First-principles data

formula	space group	case	theory	remark	density of states within about 0.4 eV of the Fermi energy [states/eV per atom]
Ru2IrAg	Pmm2, no. 25	under biaxial strain of +1% in the (001) plane, other dimensions fixed	DFT (LDA)	-	1.147
SnZn2Sb2Te6	R3m, no. 160	-	rev-vdW-DF2	-	0.149
ZnFeSe2	P-4m2	+2% uniaxial strain along [001], other dimensions held	rev-vdW-DF2	doubtful	0.749
LaYB6C6	R3m, no. 160	-	revPBE	-	0.190
SbSn2	P2, no. 3	lattice fixed to that of PbSn2	DFT-PBEsol	doubtful	0.530
TiMo2N3	P-3m1, no. 164	-	DFT-PBE	-	0.401
HfCoNiSi2	C2	-	DFT-PBE	-	0.597
Ti10CuSn6	P-31m, no. 162	[1-100], [11-20] shear strain component = +1.5%	DFT (LDA)	-	0.977
Pd2PSb2I	P21, no. 4	lattice fixed to that of Pd2PSb2Br	DFT-PBEsol	-	0.387
WZr7N8	P-3m1, no. 164	-	DFT-PBEsol	-	0.453
HfNbN2	P-6	-	DFT-PBE	-	0.384
HfMoTi2O8	P422	-	BLYP	-	0.512